Calculated properties

1. SrGa₂B₂O₇ (Cmcm): r2SCAN (on a learned potential's structures, which DFT didn't relax again where its forces were small, with any size correction from that potential's own relaxations) migration barrier for interstitial H in all three directions 0.44 eV
2. Sr₂TiGeO₆ (Fm-3m), ion: H, by: interstitial, directions: 3: PBEsol (on a learned potential's structures, which DFT didn't relax again where its forces were small, with any size correction from that potential's own relaxations) migration barrier for interstitial H in all three directions 0.25 eV